According to r2SCAN ΔSCF, an In atom (with a share of the trapped electrons; neighbours O at 2.09, 2.19, 2.24, 2.42 and 2.45 Å; nearest metal Zn at 2.76 Å; 4.7 Å from the defect) at interstitial H (charge -1; as a hydroxyl; nearest metals Zn at 2.4 Å, Ga at 2.5 Å, Ga at 2.7 Å, Zn at 2.9 Å and Zn at 2.9 Å) in amorphous InGaZnO$_4$ (a-InGaZnO$_4$) (remark: not checked against measurements; a learned potential made the glass; it may ionize in a larger cell; metals trap two of the electrons, and in HSE06 such forms are almost never as stable as charge +1; without the cell's charged background, about 0.2 eV higher per unit of positive charge) has an E$_B$(In 3d) − ⟨E$_B$(In 3d, defect-free film)⟩ of -0.75 eV.